Computed values

Compound  Space group  System  Theory  Average κL at 300 K (MLIP, BTE) [W/(m K)]  Lattice thermal conductivity along the most conductive direction at 300 K from the Boltzmann transport equation with a machine-learned potential [W/(m K)]  min. principal κL (300 K, BTE, MLIP) [W/(m K)]  max-to-min anisotropy ratio of the phonon thermal conductivity at 300 K from BTE calculations with a machine-learned force field  Mean phonon thermal conductivity κph at 300 K for isotopically pure material (Boltzmann transport, machine-learned force field) [W/(m K)]  Average phonon broadening relative to mode frequency at 300 K from the BTE with a machine-learning force field [%]
Ag₂CdSnTe₄  I4̄  temperature: 300  Boltzmann equation in PET-MAD, on a structure that the potential relaxed and DFT didn't  1.18  1.21  1.13  1.07  1.19  5.84